PBEsol run on TiPdAu [I4mm] finished: volume = 15.6 Å³/atom
optPBE-vdW run on tetragonal MgNbZn2 [P4/mmm] finished: density of states within about 0.4 eV of the Fermi level = 0.363 states/eV per atom
PBEsol run on monoclinic Mn2FeGaC [P2/m] (remark: doubtful: it relaxed to a cell whose proportions differ from the given one's by over 8%) finished: density of states within about 0.4 eV of the Fermi level = 0.835 states/eV per atom, spin polarisation near the Fermi level = -25.01 %, largest spin moment on one atom = 1.212 μB
HSE06 run on WRu2Zn [Fm-3m], (110) surface, 4.3 Å film (remark: doubtful: it includes the strain energy of another functional's geometry) finished: surface energy = 2.66 J/m2
r²SCAN+D3(BJ) run on YInSe3 [P3m1] finished: lattice constant a = 4.145 Å, lattice constant c = 9.668 Å
HSE06 run on (001) wolframite-type NiMoO4 surface, 7.3 Å thick (remark: not the ground state) finished: electron affinity = 4.98 eV
MACE-MPA-0 (machine-learned potential) run on CoNiAl3 [Imm2] (remark: without LO-TO splitting) finished: top optical phonon = 346 cm-1
r2SCAN run on tetragonal VIr2Co [P4/mmm] finished: lattice constant a = 3.764 Å, lattice constant c = 3.613 Å